## 4H-SiC [P63mc], interstitial C, 4H polytype, charge -1, spin 1/2, about Cs symmetry, nucleus: C with 1 C at 1.43 Å and 3 Si at 1.78 to 2.03 Å, part of the defect, 1.43 Å from the atom with the most spin
HSE06 hybrid DFT results
principal ¹³C hyperfine coupling constant of smallest magnitude: 16.2 MHz
principal ¹³C hyperfine coupling constant of intermediate magnitude: -16.5 MHz
¹³C hyperfine tensor eigenvalue with the largest absolute value: -19.2 MHz
core spin-polarisation contribution to the ¹³C Fermi contact term: -11.4 MHz